Simulation summary

Hg2Sb2O7 (space group C2/c), temperature: 300 by HSE06 => lattice thermal conductivity in its best direction at 300 K by the Boltzmann equation in HSE06 3.34 W/(m K), mean lattice thermal conductivity with one isotope of each element at 300 K by the Boltzmann equation in HSE06 2.77 W/(m K), share of the heat-carrying phonons' scattering that is by four-phonon collisions at 300 K by the Boltzmann equation in HSE06 16.5 %, free path beyond which half of the heat is carried at 300 K by the Boltzmann equation in HSE06 16.5 nm, lattice thermal conductivity along a at 300 K by the Boltzmann equation in HSE06 3.29 W/(m K), lattice thermal conductivity along b at 300 K by the Boltzmann equation in HSE06 2.49 W/(m K)
NiO (space group Fm-3m), temperature: 300 by HSE06 (remark: without scattering by spins) => lattice thermal conductivity in its best direction at 300 K by the Boltzmann equation in HSE06 40.22 W/(m K), mean lattice thermal conductivity with one isotope of each element at 300 K by the Boltzmann equation in HSE06 41.67 W/(m K), lattice thermal conductivity along a at 300 K by the Boltzmann equation in HSE06 40.22 W/(m K), lattice thermal conductivity along b at 300 K by the Boltzmann equation in HSE06 40.22 W/(m K), lattice thermal conductivity along c at 300 K by the Boltzmann equation in HSE06 40.22 W/(m K) [measured: thermal conductivity 45 W/(m K) (298 K), thermal conductivity 20 W/(m K) (ceramic, 300 K, 11.5% porosity)]
Ba₂TiO₄ (barium orthotitanate) (space group P2₁/c, monoclinic), temperature: 300 by HSE06 => lattice thermal conductivity in its best direction at 300 K by the Boltzmann equation in HSE06 1.33 W/(m K), mean lattice thermal conductivity with one isotope of each element at 300 K by the Boltzmann equation in HSE06 1.10 W/(m K), share of the heat-carrying phonons' scattering that is by four-phonon collisions at 300 K by the Boltzmann equation in HSE06 14.3 %, free path beyond which half of the heat is carried at 300 K by the Boltzmann equation in HSE06 10.7 nm, lattice thermal conductivity along a at 300 K by the Boltzmann equation in HSE06 1.02 W/(m K), lattice thermal conductivity along b at 300 K by the Boltzmann equation in HSE06 1.33 W/(m K)
B₆P (boron subphosphide) (space group R3̄m, rhombohedral), temperature: 300, grain: 2 by HSE06 => lattice thermal conductivity in its best direction at 300 K by the Boltzmann equation in HSE06 229.00 W/(m K), mean lattice thermal conductivity with one isotope of each element at 300 K by the Boltzmann equation in HSE06 251.00 W/(m K), share of the heat-carrying phonons' scattering that is by four-phonon collisions at 300 K by the Boltzmann equation in HSE06 0.9 %, free path beyond which half of the heat is carried at 300 K by the Boltzmann equation in HSE06 600.6 nm, lattice thermal conductivity along a at 300 K by the Boltzmann equation in HSE06 229.00 W/(m K), lattice thermal conductivity along b at 300 K by the Boltzmann equation in HSE06 229.00 W/(m K) [measured: thermal conductivity 0.38 W/(cm K) (polycrystal, 298 K, impure oligocrystalline sample)]
S3 Si2 Te1 (space group C2, monoclinic), temperature: 300 by HSE06 => lattice thermal conductivity in its best direction at 300 K by the Boltzmann equation in HSE06 9.76 W/(m K), mean lattice thermal conductivity with one isotope of each element at 300 K by the Boltzmann equation in HSE06 8.01 W/(m K), share of the heat-carrying phonons' scattering that is by four-phonon collisions at 300 K by the Boltzmann equation in HSE06 11.5 %, free path beyond which half of the heat is carried at 300 K by the Boltzmann equation in HSE06 59.0 nm, lattice thermal conductivity along a at 300 K by the Boltzmann equation in HSE06 7.39 W/(m K), lattice thermal conductivity along b at 300 K by the Boltzmann equation in HSE06 6.33 W/(m K)
Cd2 O1 Se1 (space group I4̄2d, tetragonal) by HSE06 => lattice thermal conductivity in its best direction at 300 K by the Boltzmann equation in HSE06 4.32 W/(m K)
GaAl₄P₅ (gallium aluminum phosphide) (space group Imm2, orthorhombic) by HSE06 => lattice thermal conductivity in its best direction at 300 K by the Boltzmann equation in HSE06 56.38 W/(m K)
Sr₂AlVO₆ (strontium aluminum vanadium oxide) (space group Fm3̄m, cubic), temperature: 300, grain: 20 by HSE06 => lattice thermal conductivity in its best direction at 300 K by the Boltzmann equation in HSE06 7.12 W/(m K), mean lattice thermal conductivity with one isotope of each element at 300 K by the Boltzmann equation in HSE06 7.13 W/(m K), share of the heat-carrying phonons' scattering that is by four-phonon collisions at 300 K by the Boltzmann equation in HSE06 8.8 %, free path beyond which half of the heat is carried at 300 K by the Boltzmann equation in HSE06 15.6 nm, lattice thermal conductivity along a at 300 K by the Boltzmann equation in HSE06 7.12 W/(m K), lattice thermal conductivity along b at 300 K by the Boltzmann equation in HSE06 7.12 W/(m K)